Calculated properties

Q: What does DFT (PBEsol) give for the (001) facet of monoclinic NiRuSi2 (P2_1, no. 4) (9.1 Å thick film)?
A: The mean nearest-neighbor separation is 2.357 Å, the z_max − z_min of the slab's atomic positions is 7.551 Å and the shortest interatomic distance d_min is 2.336 Å.

Task: estimate the DFT (PBE) result for the (110) facet of tetragonal Mo3N4Ta3 (P4mm, no. 99) (8.6 Å thick film).
Answer: mean nearest-neighbor separation 2.099 Å, z_max − z_min of the slab's atomic positions 6.848 Å and shortest interatomic distance d_min 2.020 Å